Computed values

Q: What does scalar-relativistic PBE0 give for an isolated pair of neutral Ga and Os atoms (lowest electronic state found, relative to the separate atoms) (remark: not checked against measurements; lacks spin-orbit coupling, which matters here)?
A: The pair potential V(r) at r = 1 Å is 172.7 eV, the pair potential V(r) at r = 1.1 Å is 108.1 eV, the pair potential V(r) at r = 1.2 Å is 68.40 eV, the pair potential V(r) at r = 1.3 Å is 43.61 eV, the pair potential V(r) at r = 1.4 Å is 27.69 eV and the pair potential V(r) at r = 1.5 Å is 16.79 eV.

Task: estimate the DD-r2SCAN result for an Ag(Al) center in α-Al₂O₃ (global-minimum configuration found for each charge state) (remark: the supercell may bias an open shell's anisotropy; not checked against measurements).
Answer: P_min (q = -1, EF at VBM), lowest principal value of the elastic dipole tensor Pij (P > 0 for expansion) 11.5 eV, median eigenvalue of Pij for q = -1 and EF = Ev (positive = lattice expansion) 21.9 eV and highest elastic dipole principal value for the defect with charge -1, Fermi level at the top of the valence band (expansion positive) 27.2 eV

Task: estimate the LAK on r2SCAN geometries result for an O atom (bonded to 3 Ga; 3.98 Å from the defect) at an O vacancy holding one H (charge +1; as H on metal; the missing O was bonded to 3 Ga; nearest metals Ga at 1.7 Å, Ga at 2.0 Å, Ga at 2.0 Å, Ga at 2.9 Å and Ga at 3.1 Å) in amorphous Ga₂O₃ (a-Ga₂O₃) (remark: such values missed their lab check; a learned potential made the glass).
Answer: ¹⁷O C_Q 7.16 MHz

Task: estimate the harmonic transition-state theory on r2SCAN+rVV10//rev-vdW-DF2 result for the reaction Al(C2H5)3F* → Al(C2H5)3* + F* on Al-terminated γ-TiAl(110) (remark: the same calculation in rev-vdW-DF2 missed its lab check on barriers; the surface itself rearranges; DFT didn't follow the whole path; the slab's lower magnetic state isn't used).
Answer: log10 k_fwd (s⁻¹) at 200 °C 2.0, log10 k_fwd (s⁻¹) at 300 °C 3.7, log10 k_fwd (s⁻¹) at 400 °C 4.9 and log10 of the reverse rate coefficient in s⁻¹ per surface site at 300 °C, for unit coverages of the reacting species 6.9

Task: estimate the rev-vdW-DF2//r2SCAN+rVV10 result for the reaction Zn* + B(CH3)3(g) → [1 B in Zn's place, with 1 CH3 adsorbed]* + Zn(CH3)2(g) at a top Zn atom (originally bonded to 3 O) on bare wurtzite ZnO(10-10) (1.34 nm² cell) (remark: not checked against measurements).
Answer: conversion energy ΔE_conv -1.11 eV

Q: What does r2SCAN+rVV10 give for pseudomorphic W on Rh(100) (remark: this method missed its lab check on wetting)?
A: The formation energy per atom of monolayer 1 relative to the unstrained bulk metal (negative = wetting) is 0.57 eV, the incremental formation energy per atom of layer 2 vs. unstrained bulk metal is 0.07 eV, the incremental formation energy per atom of layer 3 vs. unstrained bulk metal is 0.50 eV, the areal energy cost of depositing the first monolayer from the bulk metal (negative if favorable) is 1.28 J/m^2, the adsorption energy per atom of the first monolayer, free-atom reference (positive = exothermic) is 7.78 eV and the burial energy per atom of the first monolayer, below the substrate's top layer is -1.21 eV.

Task: estimate the ωB97M-V//r2SCAN+rVV10 result for the etch step (*NH)(*O)2SiF + H(g) → (*O)2SiHF + *NH• (H• breaking the Si-N back bond, from the Si side; NH in place of one of the site's O neighbours) on hydroxylated α-cristobalite SiO₂(101) surface with a single-silanol density of 4.9 OH/nm² (surface area of 1.63 nm² per cell) (remark: not checked against measurements; the product is barely a minimum).
Answer: ΔE from the separated reactants to the product 1.68 eV

Task: estimate the GGA-PBEsol result for W(100) with a single W adatom (remark: the same calculation in r2SCAN+rVV10 missed its lab check on metal adatoms; probably depends on the cell's size).
Answer: adatom adsorption energy E_ads (gas-phase atom as zero, negative if bound) -8.711 eV

Q: What does LAK on r2SCAN geometries give for an H atom (neighbours Zn at 1.62 Å (which has 4 O), In at 2.23 Å (4 O); nearest O at 2.76 and 2.97 Å) at an O vacancy holding one H (charge 0; as H on metal; the missing O was bonded to 1 In, 1 Ga and 1 Zn; nearest metals Zn at 1.9 Å, In at 2.3 Å, Ga at 3.2 Å, In at 3.7 Å and In at 3.8 Å) in low-density a-InGaZnO₄ (ρ = 5.24 g/cm³) (remark: a learned potential made the glass; it may ionize in a larger cell; this form is never the stable one in HSE06)?
A: The integrated s spin density within the atom's PAW sphere is 0.007 electrons.

Q: What does GGA-PBEsol give for wz-AlN with a cation-site Y concentration of 8.33% (stress-free, Al₄₄Y₄N₄₈ SQS supercell, one configuration, monodomain) (remark: not checked against measurements)?
A: The second-order elastic constant C11 is 334 GPa, the second-order elastic constant C12 is 138 GPa, the second-order elastic constant C13 is 115 GPa, the second-order elastic constant C33 is 301 GPa and the second-order elastic constant C44 is 100 GPa.

Q: What does PBEsol ΔSCF on r2SCAN+rVV10 geometries give for an O atom (in C5HF6O2; bonded to C, and to Hf of the surface; one of 2 alike) of reacted hexafluoroacetylacetone (enol) (split into C5HF6O2 (on Hf) and H (on O)) on clean monoclinic HfO₂(1̄11) surface (θ = 0.76 nm⁻²) (remark: not checked against measurements; other products may be lower; less sure, as electrons probably drifted into a level that the hole pulls down)?
A: The core-level O 1s binding-energy shift (relative to O bonded to C in gaseous Hhfac) is -1.52 eV.

Q: What does PBEsol on r2SCAN+rVV10 geometries give for LaYO₃ perovskite (relaxed to zero stress, Pnma symmetry, referred to the pseudocubic cell with a ≤ b ≤ c) (remark: this method missed its lab check)?
A: The high-frequency dielectric constant along a is 4.73, the optical dielectric constant along the b axis is 4.73 and the clamped-ion dielectric constant in the c direction is 4.49.

Q: What does harmonic transition-state theory on r2SCAN+rVV10//rev-vdW-DF2 give for the reaction CO2* → CO* + O* on Rh(111) precovered with 6.0 CO per nm² (1.01 nm² cell) (remark: the same calculation in rev-vdW-DF2 missed its lab check on clean surfaces' barriers; the slab's lower magnetic state isn't used)?
A: The log10 k_fwd (s⁻¹) at 200 °C is 2.7, the log10 k_fwd (s⁻¹) at 300 °C is 4.2, the log10 k_fwd (s⁻¹) at 400 °C is 5.3, the log10 of the reverse rate coefficient in s⁻¹ per surface site at 300 °C, for unit coverages of the reacting species is 1.9 and the common logarithm of the reaction probability per surface collision from the gas phase at 300 °C, layer blocking not included is -6.4.

Task: estimate the transition-state theory on optB88-vdW//r2SCAN+rVV10 result for MoO2Cl2 adsorbed on a full inhibitor layer of trimethoxy(phenyl)silane (bound by SiPh(OMe)3 → SiC8H11O2* + CH3O*; 1.1 per nm²), less one molecule per cell, on clean TiN(100) surface (1.78 nm² slab cell, gas phase at 10 Pa) (remark: not checked against measurements; with estimated vibrations).
Answer: log10 θ_mol,eq (fractional, non-reactive) at 400 °C 0.0

Q: What does PBEsol ΔSCF on r2SCAN geometries give for the Hᵢ–Zn(Ga) complex in wurtzite GaN [#186] (charge 0, atom: N with 1 H at 1.02 Å and 3 Ga at 1.95 Å, 1.0 Å from the defect) (remark: such values missed their lab check)?
A: The EB(N 1s) − EB(N 1s, perfect crystal) is 0.72 eV.

Q: What does rev-vdW-DF2 give for the Cu_Al defect 4.2 Å beneath the Al/Ni-terminated (110) surface of NiAl?
A: The z(Cu) − z(top atoms of clean surface) is -4.18 Å, the Cu off-centering distance is 0.02 Å, the shortest d(Cu–Ni) is 2.52 Å, the shortest d(Cu–Al) is 2.81 Å, the atoms-in-molecules (AIM) charge of copper is -0.13 e and the maximum host-atom displacement is 0.06 Å.

Task: estimate the ωB97X-D3(BJ) result for gaseous Te(CF3)⁺ (triplet, cation of: (trifluoromethyl)tellurium).
Answer: Te–C distance 2.237 Å

Q: What does GGA-PBEsol give for Pt segregated at the Σ3 (111)[11̄0] symmetric tilt grain boundary in fcc Cu (one impurity atom per 0.66 nm²) (remark: only its sign in r2SCAN was checked against measurements)?
A: The change in Griffith work of interfacial separation per solute atom (Rice-Wang, negative if embrittling), solute at the energetically preferred site on either fracture surface is -0.13 eV.

Task: estimate the r2SCAN with semicore states result for an O atom (bonded to 2 In and 2 Zn at 1.95 to 2.14 Å) in amorphous In-Ga-Zn oxide (In:Ga:Zn = 1:1:2) (defect-free, quenched sample 1) (remark: such values missed their lab check; a learned potential made the glass).
Answer: ¹⁷O C_Q -1.89 MHz

Task: estimate the ωB97X-D3(BJ) result for gaseous La(OH)2⁺ (singlet, cation of: dihydroxolanthanum).
Answer: center-to-ligand La-O separation 2.089 Å and oxygen–lanthanum–oxygen angle 112 deg

Task: estimate the PBEsol on rescaled r2SCAN geometries (VASP) result for Sc on Si's site at the double Shockley stacking fault (6,2) on (0001) in SiC [P63mc] (4H polytype, Zhdanov numbers counted towards the Si face, charge -1, relative to its cubic site in the bulk on the polar fault's lower-energy side) (remark: not checked against measurements; uncertain by about 0.01 eV from the potential step across the fault).
Answer: site energy at 0.9 Å from the fault center toward the anion face (cubic stacking) 0.380 eV, segregation energy in a cubic-stacked layer 1.6 Å from the fault centre towards the cation face 0.314 eV and segregation energy in a cubic-stacked layer 4.1 Å from the fault centre towards the cation face 0.229 eV

Task: estimate the r2SCAN-D4/SMD//B3LYP-D4 result for the aqueous cleavage of the B-O bond of B(OH)2-OSi(OH)3 (a cluster model of borosilicate glass) by water (helped by ethylenediamine) (3 further explicit waters, etchant at 1 mol/L, associative path) (remark: this method missed its lab check; the change with temperature is unreliable).
Answer: log10 of the per-bond transition state theory rate in s⁻¹ at 80 °C in 1 M etchant 6.6

Q: What does RPBE + harmonic transition-state theory on rescaled r2SCAN geometries and vibrations give for He migration by the interstitial mechanism in Mo [Im-3m] (remark: not checked against measurements; rough, as the barrier is comparable to kT; most of the impurity would be trapped at vacancies, so a measured diffusivity would be lower)?
A: The base-10 logarithm of the diffusivity D (m²/s) at 100 °C is -8.0, the base-10 logarithm of the diffusivity D (m²/s) at 400 °C is -7.6, the base-10 logarithm of the diffusivity D (m²/s) at 800 °C is -7.5, the diffusion activation energy Q (from the slope of the Arrhenius plot at 400 °C) is 0.06 eV and the common logarithm of the diffusion frequency factor D₀ in m²/s at 400 °C is -7.2.

Task: estimate the ωB97M-V//ωB97X-D3(BJ) result for the gas-phase electron-impact dissociative ionization HfCl(NH₂)₃ + e⁻ → NH₂⁺ + HfCl(NH₂)₂ + 2e⁻ (remark: not checked against measurements).
Answer: reaction threshold energy from thermochemistry at 0 K 15.76 eV

Task: estimate the PBE0-D3(BJ) on r2SCAN+rVV10 geometries result for the reaction Si-O + HF → Si-F + H-O of one molecule with one Si-O bond in amorphous Al2SiO5 (at one 1.61 Å bond picked for a low product, with the attacked Si bonded to 4 O, and the leaving O to 1 Si and 1 Al at an angle of 155° to the bond) (remark: the same calculation in r2SCAN+rVV10 missed its lab check on reaction energies; a learned potential made the glass; other bonds change too; the search is unsure in glasses with a metal; the molecule splits at another bond first).
Answer: ΔrE relative to the infinitely separated molecule and glass, negative if exoergic -1.00 eV

Task: estimate the r2SCAN-D4//ωB97X-D3(BJ) result for the gas-phase EI fragmentation AlBrI + e⁻ → [AlBr]⁺ + I + 2e⁻ (remark: not checked against measurements).
Answer: reaction threshold energy from thermochemistry at 0 K 10.74 eV

Task: estimate the scalar-relativistic Hartree-Fock result for an isolated neutral Rb–Os atom pair (lowest potential curve found, separated-atom asymptote set to zero) (remark: not checked against measurements).
Answer: pair potential V(r) at r = 0.35 Å 9552.3 eV, pair potential V(r) at r = 0.4 Å 6570.5 eV, pair potential V(r) at r = 0.45 Å 4632.8 eV, pair potential V(r) at r = 0.5 Å 3292.8 eV, pair potential V(r) at r = 0.6 Å 1734.2 eV and pair potential V(r) at r = 0.7 Å 992.8 eV

Task: estimate the LDA result for Mg-doped antipolar orthorhombic Pbca ZrO₂ with 3.12% Mg on the cation sites and 1.56% charge-compensating O vacancies on the O sites (coherent with the (001) plane of the polar phase at -3% biaxial strain, in its own most stable orientation, one SQS supercell (Zr₃₁MgO₆₃)) (remark: not checked against measurements).
Answer: total energy difference with respect to the Pca2_1 ferroelectric film -82.5 meV per formula unit

Q: What does rev-vdW-DF2 give for the reaction C2H4* → 2 CH2* on Ni(111)?
A: The transition-state C–C bond length for the bond being broken is 2.03 Å, the abs(ν_imag) at the TS, rigid slab is 429 cm⁻¹, the transition-state net Bader charge of the adsorbate is -0.59 e and the zero-point energy correction to the forward activation energy is -0.12 eV.

Q: What does scalar-relativistic MP2 give for an isolated neutral Ar–Tl atom pair (lowest potential curve found, separated-atom asymptote set to zero) (remark: not checked against measurements; lacks spin-orbit coupling, which matters here)?
A: The pair potential V(r) at r = 1.6 Å is 18.66 eV, the pair potential V(r) at r = 1.8 Å is 9.322 eV, the pair potential V(r) at r = 2 Å is 4.692 eV, the pair potential V(r) at r = 2.2 Å is 2.346 eV, the pair potential V(r) at r = 2.4 Å is 1.142 eV and the pair potential V(r) at r = 2.6 Å is 0.525 eV.

Q: What does CCSD(T)//ωB97X-D3(BJ) give for the gas-phase protolysis Al(CH3CH(CH3)O)(CH3)2 + HI → Al(CH3)2I + CH3CH(CH3)OH?
A: The H(products) − H(reactants) at 298 K is -14.2 kJ/mol.

Q: What does BEEF-vdW on rev-vdW-DF2 geometries give for an ordered monolayer of the carboxylic acid C11H5F17O2 (R-COOH → RCOO* + H*, R = 1H,1H,2H,2H-perfluorodecyl, H* on a surface anion) on pristine Cu₂O(111) (remark: not checked against measurements; a non-stoichiometric surface may be more stable; a small difference, which magnifies errors; at one density or more, includes a rearrangement of the surface; at one density or more, protons moved, so the layer isn't quite the equation's product)?
A: The grafting energy per additional molecule between grafting densities of 2.15 and 3.23 nm⁻² (negative = favourable) is -2.7 eV.